HSE06 run on m-HfO2, technetium on the hafnium site, charge +1, spin 1, about C1 symmetry, nucleus: Hf with 7 O at 2.03 to 2.24 Å, 3.41 Å from the atom with the most spin finished: net spin on the atom (in its Voronoi cell) = 0.004 electrons, net p spin on the atom (in its PAW sphere) = 0.001 electrons, net d spin on the atom (in its PAW sphere) = 0.002 electrons